Formula, Case, Functional, Remark, Result
(001)-oriented silicon with a chemisorbed hydrogen adlayer (2×1 reconstruction), "reaction GeH3SiH3(g) + H* → GeH3* + SiH4(g) (exchange with a surface group; the molecule's Ge atom gives one of its own H atoms to the leaving group, and takes the surface's) at a surface Ge atom next to Si, 2.36 nm² cell", transition-state theory on HSE06-D3(BJ)//r²SCAN+rVV10, not checked against measurements, "log10 of the gas-surface reaction rate per available site (s⁻¹) at a reactant partial pressure of 1 Torr and 400 °C -5.4; log10 of the gas-surface reaction rate per available site (s⁻¹) at a reactant partial pressure of 1 Torr and 600 °C -3.4; log10 of the gas-surface reaction rate per available site (s⁻¹) at a reactant partial pressure of 1 Torr and 800 °C -2.1; log10 of the gas-surface reaction rate per available site (s⁻¹) at a reactant partial pressure of 1 Torr and 1000 °C -1.2; log10 k for the surface reaction of the adsorbed reactant (k in s⁻¹, 400 °C) 2.0; log10 k for the surface reaction of the adsorbed reactant (k in s⁻¹, 600 °C) 4.7"
Ge(001) surface with a 2×1 surface unit cell and H termination, "reaction Si3H8(g) + H* → Si2H5* + SiH4(g) (exchange with a surface group; the molecule's Si atom gives one of its own H atoms to the leaving group, and takes the surface's) at a surface Ge atom, 2.56 nm² cell", transition-state theory on RPBE//r²SCAN+rVV10, not checked against measurements, log10 of the rate in s⁻¹ per unoccupied site for gas-phase reactant at 1 Torr crossing the barrier at 300 °C -16.0; log10 of the rate in s⁻¹ per unoccupied site for gas-phase reactant at 1 Torr crossing the barrier at 400 °C -13.3; log10 of the rate in s⁻¹ per unoccupied site for gas-phase reactant at 1 Torr crossing the barrier at 500 °C -11.4
β-Si3N4(0001) with 6.0 NH2 and 6.0 NH per nm², "etch step (*N)2(*NH)Sn(NH2) + HF(g) → (*N)2(*NH)SnF + NH3(g) (HF replacing NH2; Sn in place of the reacting Si atom), 1.50 nm² cell", transition-state theory on RPBE//r²SCAN+rVV10, r2SCAN+rVV10 missed its lab check on barriers, log10 of the forward rate per vacant site (s⁻¹) from the gas at a reactant partial pressure of 1 Torr and 600 °C 3.3; log₁₀ of the surface reaction rate constant k (s⁻¹) from the adsorbed state at 25 °C 6.3; log₁₀ of the surface reaction rate constant k (s⁻¹) from the adsorbed state at 250 °C 9.0; log₁₀ of the surface reaction rate constant k (s⁻¹) from the adsorbed state at 600 °C 10.5
α-cristobalite SiO2(101) with 4.9 single silanols per nm², "reaction O-V(C5H5)* + H2O → O-V(OH)* + CpH (co-reactant's ligand exchange; following O-H* + VCp2 → O-V(C5H5)* + CpH; the grafted V is bonded to one O and one OH of the surface), 1.63 nm² cell", transition-state theory on r²SCAN+rVV10, this method missed its lab check on barriers; a lower path may exist; the products lie above the transition state, "log10 of the rate in s⁻¹ per unoccupied site for gas-phase reactant at 1 Torr crossing the barrier at 200 °C 0.0; log10 of the rate in s⁻¹ per unoccupied site for gas-phase reactant at 1 Torr crossing the barrier at 300 °C 0.3; log10 of the rate in s⁻¹ per unoccupied site for gas-phase reactant at 1 Torr crossing the barrier at 400 °C 0.4; log10 k (s⁻¹) for barrier crossing from the adsorbed state, 100 °C -1.5; log10 k (s⁻¹) for barrier crossing from the adsorbed state, 200 °C 1.3; log10 k (s⁻¹) for barrier crossing from the adsorbed state, 300 °C 3.2"
"Si(100)-(2×1), with one H on each dimer atom", "etch step (*Si)2(*SiH)Si• + CH2F2(g) → (*Si)2(*SiH)SiF + CH2F(g) (the dangling bond taking F from CH2F2), 1.18 nm² cell", transition-state theory on rev-vdW-DF2//r²SCAN+rVV10, r2SCAN+rVV10 missed its lab check on barriers; semilocal DFT tends to lower or remove radicals' barriers, log10 of the forward rate per vacant site (s⁻¹) from the gas at a reactant partial pressure of 1 Torr and 25 °C -7.8; log10 of the forward rate per vacant site (s⁻¹) from the gas at a reactant partial pressure of 1 Torr and 250 °C -3.2; log10 of the forward rate per vacant site (s⁻¹) from the gas at a reactant partial pressure of 1 Torr and 600 °C -0.5; log₁₀ of the surface reaction rate constant k (s⁻¹) from the adsorbed state at 25 °C -0.1; log₁₀ of the surface reaction rate constant k (s⁻¹) from the adsorbed state at 250 °C 5.4
"hydroxylated m-HfO2(-111) (2.3 terminal OH nm⁻², 2.3 bridging OH nm⁻²)", "reaction O-H* + ZnMe2 → O-ZnMe* + CH4 (first ligand exchange), 1.31 nm² cell", transition-state theory on RPBE//r²SCAN+rVV10, r2SCAN+rVV10 missed its lab check on barriers; the reference surface relaxed to a lower form, log10 of the gas-surface reaction rate per available site (s⁻¹) at a reactant partial pressure of 1 Torr and 100 °C -13.9; log10 of the gas-surface reaction rate per available site (s⁻¹) at a reactant partial pressure of 1 Torr and 200 °C -10.8; log10 of the gas-surface reaction rate per available site (s⁻¹) at a reactant partial pressure of 1 Torr and 300 °C -8.7; log10 of the gas-surface reaction rate per available site (s⁻¹) at a reactant partial pressure of 1 Torr and 400 °C -7.3
clean (10-10) face of GaN, "reaction Ga(CH3)3(g) → Ga(CH3)2* + CH3* (dissociative adsorption; Ga(CH3)2 goes to the N atom and CH3 to the B atom) at two bonded surface atoms (bare B and bare N), 1.32 nm² cell", transition-state theory on HSE06-D3(BJ)//r²SCAN+rVV10, r2SCAN+rVV10 missed its lab check on barriers, "log10 of the rate in s⁻¹ per unoccupied site for gas-phase reactant at 1 Torr crossing the barrier at 700 °C 2.1; log10 of the rate in s⁻¹ per unoccupied site for gas-phase reactant at 1 Torr crossing the barrier at 900 °C 1.6; log10 of the rate in s⁻¹ per unoccupied site for gas-phase reactant at 1 Torr crossing the barrier at 1100 °C 1.3; log10 k (s⁻¹) for barrier crossing from the adsorbed state, 700 °C 8.0; log10 k (s⁻¹) for barrier crossing from the adsorbed state, 900 °C 8.8; log10 k (s⁻¹) for barrier crossing from the adsorbed state, 1100 °C 9.3"
diamond(100)(2×1) with each dimer atom capped by one H, "etch step H2O2(g) → H2O (near the surface, with no covalent bond to it) + O (on a further C and a further H), with the surface's C-H parted (the first reaction of H2O2 near the C-C back bond of (*C)2(*CH)CH), 1.01 nm² cell", transition-state theory on RPBE//r²SCAN+rVV10, r2SCAN+rVV10 missed its lab check on barriers; another bond may react more easily; its electronic state is in doubt, "base-10 logarithm of the forward rate per unoccupied site in s⁻¹, from the gas at 1 Torr, 25 °C -21.5; base-10 logarithm of the forward rate per unoccupied site in s⁻¹, from the gas at 1 Torr, 250 °C -11.0; base-10 logarithm of the forward rate per unoccupied site in s⁻¹, from the gas at 1 Torr, 600 °C -5.2"
HfF4 (100) surface, "ligand transfer F* + HI → I* + HF, which hands I to a top Hf atom (originally bonded to 6 F), 1.52 nm² cell", transition-state theory on ωB97M-V//r²SCAN+rVV10, r2SCAN+rVV10 missed its lab check on barriers; a lower path may exist; the products lie above the transition state, "base-10 logarithm of the forward rate per unoccupied site in s⁻¹, from the gas at 1 Torr, 150 °C -0.5; base-10 logarithm of the forward rate per unoccupied site in s⁻¹, from the gas at 1 Torr, 250 °C 0.0; base-10 logarithm of the forward rate per unoccupied site in s⁻¹, from the gas at 1 Torr, 350 °C 0.3; log10 k (k in s⁻¹) at 150 °C, starting from the adsorbed state 2.8; log10 k (k in s⁻¹) at 250 °C, starting from the adsorbed state 4.6; log10 k (k in s⁻¹) at 350 °C, starting from the adsorbed state 5.8"
hydroxylated β-Ga2O3(010) with 5.8 terminal and 5.8 bridging OH/nm², "reaction O-H* + WF6 → O-WF5* + HF (first ligand exchange), 1.37 nm² cell", transition-state theory on rev-vdW-DF2//r²SCAN+rVV10, r2SCAN+rVV10 missed its lab check on barriers; a higher saddle may lie on the way; a lower path may exist, log10 of the rate in s⁻¹ per unoccupied site for gas-phase reactant at 1 Torr crossing the barrier at 100 °C 3.2; log10 of the rate in s⁻¹ per unoccupied site for gas-phase reactant at 1 Torr crossing the barrier at 200 °C 2.6; log10 of the rate in s⁻¹ per unoccupied site for gas-phase reactant at 1 Torr crossing the barrier at 300 °C 2.2; log10 of the rate in s⁻¹ per unoccupied site for gas-phase reactant at 1 Torr crossing the barrier at 400 °C 2.0
adsorbate-free AlN(10-10), "etch step CH2F2(g) → CH2 (on 1 N) + 2 F (each on 1 Al), with the surface's Al-N formed, and Al-N parted (CH2F2 breaking its C-F bond), 0.93 nm² cell", transition-state theory on r²SCAN+rVV10, not checked against measurements; crowded by its periodic images, log10 of the forward rate per vacant site (s⁻¹) from the gas at a reactant partial pressure of 1 Torr and 250 °C 2.3; log10 of the forward rate per vacant site (s⁻¹) from the gas at a reactant partial pressure of 1 Torr and 600 °C 2.2; log₁₀ of the surface reaction rate constant k (s⁻¹) from the adsorbed state at 25 °C -2.0; log₁₀ of the surface reaction rate constant k (s⁻¹) from the adsorbed state at 250 °C 4.4; log₁₀ of the surface reaction rate constant k (s⁻¹) from the adsorbed state at 600 °C 7.8
clean In0.5Ga0.5As(110), "reaction AsH3(g) → AsH2* + H* (dissociative adsorption; AsH2 goes to the Ga atom and H to the As atom) at two bonded surface atoms (bare Ga and bare As), 1.46 nm² cell", transition-state theory on rev-vdW-DF2//r²SCAN+rVV10, r2SCAN+rVV10 missed its lab check on barriers; one random arrangement of the alloy, "log10 of the rate in s⁻¹ per unoccupied site for gas-phase reactant at 1 Torr crossing the barrier at 400 °C -1.4; log10 of the rate in s⁻¹ per unoccupied site for gas-phase reactant at 1 Torr crossing the barrier at 550 °C -0.6; log10 of the rate in s⁻¹ per unoccupied site for gas-phase reactant at 1 Torr crossing the barrier at 700 °C 0.0; log10 k (s⁻¹) for barrier crossing from the adsorbed state, 400 °C 5.5; log10 k (s⁻¹) for barrier crossing from the adsorbed state, 550 °C 6.8; log10 k (s⁻¹) for barrier crossing from the adsorbed state, 700 °C 7.7"
"2×1-reconstructed Ge(001), otherwise H-terminated", "reaction Si3H8(g) → SiH(SiH3)2* + H* (dissociative adsorption; SiH(SiH3)2 goes to the Ge atom and H to the Sn atom) at the two atoms of one dimer (bare Ge and bare Sn), 2.56 nm² cell", transition-state theory on HSE06-D3(BJ)//r²SCAN+rVV10 with a ωB97M-V cluster correction, r2SCAN+rVV10 missed its lab check on barriers; a lower path may exist, "log10 of the rate in s⁻¹ per unoccupied site for gas-phase reactant at 1 Torr crossing the barrier at 300 °C -3.5; log10 of the rate in s⁻¹ per unoccupied site for gas-phase reactant at 1 Torr crossing the barrier at 400 °C -2.8; log10 of the rate in s⁻¹ per unoccupied site for gas-phase reactant at 1 Torr crossing the barrier at 500 °C -2.2; log10 k (s⁻¹) for barrier crossing from the adsorbed state, 300 °C 2.4; log10 k (s⁻¹) for barrier crossing from the adsorbed state, 400 °C 3.9; log10 k (s⁻¹) for barrier crossing from the adsorbed state, 500 °C 5.1"
bare a-Al2O3, "etch step PF3(g) → F (on 1 Al) + PF2 (on 1 O) (PF3 breaking its P-F bond), 1.11 nm² cell", transition-state theory on rev-vdW-DF2//r²SCAN+rVV10, not checked against measurements; one patch of a glass that a learned potential made, log10 of the forward rate per vacant site (s⁻¹) from the gas at a reactant partial pressure of 1 Torr and 600 °C 4.6; log₁₀ of the surface reaction rate constant k (s⁻¹) from the adsorbed state at 25 °C 11.5; log₁₀ of the surface reaction rate constant k (s⁻¹) from the adsorbed state at 250 °C 12.0; log₁₀ of the surface reaction rate constant k (s⁻¹) from the adsorbed state at 600 °C 12.2
uncovered Ag(111) surface, "reaction NH3 → NH2* + H* (dissociative adsorption), 1.15 nm² cell", transition-state theory on r²SCAN+rVV10, this method missed its lab check on barriers, "log10 of the rate in s⁻¹ per unoccupied site for gas-phase reactant at 1 Torr crossing the barrier at 100 °C -16.6; log10 of the rate in s⁻¹ per unoccupied site for gas-phase reactant at 1 Torr crossing the barrier at 200 °C -12.5; log10 of the rate in s⁻¹ per unoccupied site for gas-phase reactant at 1 Torr crossing the barrier at 300 °C -9.7; log10 of the rate in s⁻¹ per unoccupied site for gas-phase reactant at 1 Torr crossing the barrier at 400 °C -7.8; log10 k (s⁻¹) for barrier crossing from the adsorbed state, 100 °C -14.3; log10 k (s⁻¹) for barrier crossing from the adsorbed state, 200 °C -8.8"
"InSb (110) surface, otherwise clean", "reaction H2(g) + Cl* → H* + HCl(g) (exchange with a surface group; the molecule's H atom bonds to the surface group's Cl atom, and the rest of the molecule stays on the surface) at a surface In atom, a neighbouring Sb bears H, 1.80 nm² cell", transition-state theory on rev-vdW-DF2//r²SCAN+rVV10, not checked against measurements; the products lie above the transition state, log10 of the rate in s⁻¹ per unoccupied site for gas-phase reactant at 1 Torr crossing the barrier at 300 °C -4.8; log10 of the rate in s⁻¹ per unoccupied site for gas-phase reactant at 1 Torr crossing the barrier at 400 °C -3.5; log10 of the rate in s⁻¹ per unoccupied site for gas-phase reactant at 1 Torr crossing the barrier at 500 °C -2.5
pristine (110) facet of rutile-phase GeO2, "etch step CH3F(g) → CH3 (on 1 O) + F (on 1 Ge) (CH3F breaking its C-F bond), 1.07 nm² cell", transition-state theory on rev-vdW-DF2//r²SCAN+rVV10, not checked against measurements; sensitive to the slab's thickness, log10 of the forward rate per vacant site (s⁻¹) from the gas at a reactant partial pressure of 1 Torr and 25 °C -11.4; log10 of the forward rate per vacant site (s⁻¹) from the gas at a reactant partial pressure of 1 Torr and 250 °C -5.6; log10 of the forward rate per vacant site (s⁻¹) from the gas at a reactant partial pressure of 1 Torr and 600 °C -2.2; log₁₀ of the surface reaction rate constant k (s⁻¹) from the adsorbed state at 25 °C -10.9; log₁₀ of the surface reaction rate constant k (s⁻¹) from the adsorbed state at 250 °C -0.8; log₁₀ of the surface reaction rate constant k (s⁻¹) from the adsorbed state at 600 °C 4.7
"amorphous Si2N2O with 1.7 NH2, 3.4 OH and 3.4 NH per nm²", "etch step (*N)(*O)2Si(OH) + H2O(g) → (*N)(*O)Si(OH)2 + *OH (H2O breaking the Si-O back bond), at the Si that starts bonded to O at 1.62, O at 1.63, O at 1.63 and N at 1.71 Å, whose 1.63 Å bond breaks, 1.18 nm² cell", transition-state theory on rev-vdW-DF2//r²SCAN+rVV10, "r2SCAN+rVV10 missed its lab check on barriers; a higher saddle may lie on the way; its edge-sharing tetrahedra may be unusually reactive; one patch of a glass that a learned potential made; one site of one small amorphous model; the surface is metastable, as it has a lower form", log10 of the forward rate per vacant site (s⁻¹) from the gas at a reactant partial pressure of 1 Torr and 250 °C -5.0; log10 of the forward rate per vacant site (s⁻¹) from the gas at a reactant partial pressure of 1 Torr and 600 °C -2.2; log₁₀ of the surface reaction rate constant k (s⁻¹) from the adsorbed state at 25 °C -13.3; log₁₀ of the surface reaction rate constant k (s⁻¹) from the adsorbed state at 250 °C -2.0; log₁₀ of the surface reaction rate constant k (s⁻¹) from the adsorbed state at 600 °C 4.1
clean (001) surface of InAs in the β2(2×4) structure, "reaction CCl4(g) → CCl3* + Cl* (dissociative adsorption; CCl3 goes to the As atom and Cl to the In atom) at a threefold atom at the trench's edge and the dimer atom that it bears (bare In and bare As), 2.96 nm² cell", transition-state theory on rev-vdW-DF2//r²SCAN+rVV10, r2SCAN+rVV10 missed its lab check on barriers; its electronic state is in doubt, "log10 of the rate in s⁻¹ per unoccupied site for gas-phase reactant at 1 Torr crossing the barrier at 400 °C 1.8; log10 of the rate in s⁻¹ per unoccupied site for gas-phase reactant at 1 Torr crossing the barrier at 550 °C 2.0; log10 of the rate in s⁻¹ per unoccupied site for gas-phase reactant at 1 Torr crossing the barrier at 700 °C 2.2; log10 k (s⁻¹) for barrier crossing from the adsorbed state, 400 °C 9.3; log10 k (s⁻¹) for barrier crossing from the adsorbed state, 550 °C 10.0; log10 k (s⁻¹) for barrier crossing from the adsorbed state, 700 °C 10.4"
TiN(111) capped by a complete NH layer occupying the next N layer's sites, "reaction N-TiF3* + NH3 → N-TiF2(NH2)* + HF (co-reactant's ligand exchange; following N-H* + TiF4 → N-TiF3* + HF; the grafted Ti is bonded to one N of the surface), 0.93 nm² cell", transition-state theory on rev-vdW-DF2//r²SCAN+rVV10, r2SCAN+rVV10 missed its lab check on barriers; the products lie above the transition state, "log10 of the rate in s⁻¹ per unoccupied site for gas-phase reactant at 1 Torr crossing the barrier at 100 °C -8.4; log10 of the rate in s⁻¹ per unoccupied site for gas-phase reactant at 1 Torr crossing the barrier at 200 °C -6.3; log10 of the rate in s⁻¹ per unoccupied site for gas-phase reactant at 1 Torr crossing the barrier at 300 °C -4.8; log10 of the rate in s⁻¹ per unoccupied site for gas-phase reactant at 1 Torr crossing the barrier at 400 °C -3.8; log10 k (s⁻¹) for barrier crossing from the adsorbed state, 100 °C -1.6; log10 k (s⁻¹) for barrier crossing from the adsorbed state, 200 °C 1.4"